{"formula": "Ge7Si3", "sg": "R3m", "case": "+1.6% equibiaxial strain in (11-20)", "xc": "GFN1-xTB (tight binding)", "elastic strain energy [meV per atom]": 5.177, "⟨σ_∥⟩ (tension positive) [GPa]": 2.139}
{"formula": "MgBe5S2Te4", "sg": "P3m1", "case": "+3% [0001] uniaxial strain, lateral dimensions fixed", "xc": "PBEsol+D3(BJ)", "elastic strain energy [meV per atom]": 8.009, "uniaxial stress (+ tensile, − compressive) [GPa]": 4.197}